{"compound": "SrPtCuZn", "space_group": "R3m, no. 160", "system": "Hg-on-Zn substitution (Hg_Zn), 1-in-8 replacement", "method": "r²SCAN", "energy of substitution [eV]": 0.63}
{"compound": "MoTlOCl4", "system": "2D sheet", "method": "PBEsol", "electron affinity (EA) [eV]": 5.58}